DFT results

YZn<sub>3</sub>, thin (001)-oriented layer, ≈10-Å-thick layer by TM -> work function 3.31 eV
ZrCu<sub>3</sub> (P6<sub>3</sub>/mmc), (0001)-oriented surface, slab thickness = 4.2 Å by r2SCAN -> work function 4.12 eV
BiTeS (C2/m), (010) surface, 4.3 Å film by r2SCAN (remark: doubtful: it includes the strain energy of another functional's geometry) -> specific surface energy 0.23 J m-2
Ir<sub>2</sub>RhNiAl<sub>4</sub> (P4mm), point defect Ir<sub>Ni</sub><sup>0</sup>, 32-site supercell by LDA -> average DOS within approximately ±0.4 eV of the Fermi level 0.315 states/eV per atom